Computed values

Q: What does RPBE ΔSCF on r²SCAN+rVV10 geometries give for a C atom (bonded to H and 2 C, and to Si of the surface) of intact adsorbed CoCp2 on bare NiSi(010), in the setting Pnma, whose b is the shortest axis (coverage 0.89 per nm²) (remark: its lab check passed, but had no case like this; the thin slab distorts; the surface is metastable, as it has a lower form; partly dissociated, with a bond stretched by over 18%; a bond of the surface opens)?
A: The core-level C 1s binding energy (from the Fermi level, calibrated to one measured line) is 284.29 eV.